formula	space group	system	theory	result
open-framework Si (Si24)	Cmcm	uniaxially strained by +1.6% along [010], zero transverse strain	DFT (LDA)	energy relative to the unstrained cell 3.337 meV/atom; uniaxial stress, positive in tension 3.116 GPa
Ti2InP	P63/mmc	-	DFT-HSE06	formation energy -0.80 eV/atom
hexagonal TiNbCAs	P$\bar{6}$m2	-	optB88-vdW	formation energy -0.88 eV/atom
Zr2SnS2Se4	P3m1	-2.4% uniaxial strain along [11-20]	HISS	calculated band gap 0.95 eV
orthorhombic InSbO$_{3}$	Pna2$_{1}$	-	DFT-PBEsol	formation energy -1.38 eV/atom
orthorhombic Sr$_{2}$AuSb	Amm2	-	AM05	energy relative to the Fm-3m structure 37.69 meV/atom
tetragonal MgScZnPt	P4mm	-	PET-MAD-S 1.6 (machine-learned potential)	elastic constant C44 54.23 GPa; Poisson's ratio (Hill average) 0.287
tetragonal LuScIn	P4/nmm	-	DFT-PBEsol	density of states within about 0.2 eV of the Fermi level 1.224 states/eV per atom; shear modulus (Hill average) 21.17 GPa; Young's modulus (Hill average) 57.19 GPa; elastic constant C11 73.16 GPa; elastic constant C12 67.87 GPa; elastic constant C13 38.66 GPa